DFT results

According to r2SCAN, RhOsO4 (rhodium osmium oxide) [Cmmm] has a total magnetic moment per atom of 0.00 μB/atom.
At the r2SCAN level, ZrMn4P2 [Cmmm] shows a mean atomic volume of 13.2 Å3/atom.
According to PBE, Zr2Pt2InBi [I-42d] has a heat of formation of -0.83 eV per atom.
At the r2SCAN level, MnFe2S4 (manganese iron sulfide) [Pmn21] shows a mean atomic volume of 21.3 Å3/atom.
At the r2SCAN level, CsIn5Te8 (cesium indium telluride) [I-4] shows a heat of formation of -0.55 eV per atom.
At the PBE level, BaWSiN4 [I-4] shows a heat of formation of -0.85 eV per atom.
At the r2SCAN+rVV10 level, FeNbTe3 (iron niobium telluride) [P21/m] shows a theoretical VBM–CBM gap of 0.08 eV.
At the r2SCAN level, MnFe2SiN4 [Pmn21] shows a ρ_calc of 4.74 g/cc and a cohesive energy per atom of 5.10 eV per atom.